Computed values

orthorhombic Fe3Pd5 in Cmmm, #65, moments aligned ferromagnetically; PBEsol+SOC; DOS near E_F (about ±0.4 eV): 0.917 states/eV per atom; maximum local spin moment: 3.109 Bohr magnetons; maximum absolute local orbital moment: 0.073 Bohr magnetons
Cu6SnO8 in Fm-3m, at 3 GPa; MGGAC; DOS near E_F (about ±0.4 eV): 0.429 states/eV per atom
trigonal carbon diselenide in P-3m1, #164; DFT (r2SCAN); DOS near E_F (about ±0.4 eV): 0.538 states/eV per atom
orthorhombic SnPtS2Te2 in Imm2, #44, uniaxial [010] strain of +2%; WC; DOS near E_F (about ±0.4 eV): 0.256 states/eV per atom
tetragonal Sc4CoRu3C8 in I-42m, #121, under 3 GPa; DFT (r2SCAN); DOS near E_F (about ±0.4 eV): 0.414 states/eV per atom
hexagonal W3Se4 in P6_3/m, #176, cell parameters taken from Nb3Se4; optB88-vdW (remark: doubtful: the average over energy may be far from the value at the Fermi level itself, and can even change the other way); DOS near E_F (about ±0.4 eV): 0.675 states/eV per atom
hexagonal TaW3Se8 in P-6m2, #187, uniaxial [11-20] strain of -1%; MVS; DOS near E_F (about ±0.4 eV): 0.182 states/eV per atom
monoclinic W4PtS10 in C2/m, #12; mTASK; DOS near E_F (about ±0.4 eV): 0.225 states/eV per atom